Calculated properties

We ran MACE-MPA-0 (machine-learned potential) on NbCsO3 [R3m, #160] (remark: doubtful: the cell is unstable against strain in DFT) and found that its elastic modulus C11 is 125.2 GPa, its elastic modulus C12 is 41.34 GPa, its elastic modulus C13 is 10.81 GPa, its elastic modulus C33 is 146.4 GPa and its elastic modulus C44 is 6.68 GPa. We ran PET-OMat-S (machine-learned potential) on PbCuMn2 [F-43m, #216] and found that its elastic modulus C11 is 24.80 GPa, its elastic modulus C12 is 39.04 GPa and its elastic modulus C44 is 30.99 GPa. We ran PET-OMAD-S (machine-learned potential) on Ag3Hg4 [I4/mmm, #139] and found that its elastic modulus C11 is 92.35 GPa, its elastic modulus C12 is 74.18 GPa, its elastic modulus C13 is 70.71 GPa, its elastic modulus C33 is 90.61 GPa and its elastic modulus C44 is -40.40 GPa. We ran EAM (force field) on Ni3Ti [Fm-3m, #225] (remark: doubtful: the cell is unstable against strain in DFT) and found that its elastic modulus C11 is 117.3 GPa, its elastic modulus C12 is 125.8 GPa and its elastic modulus C44 is 84.83 GPa.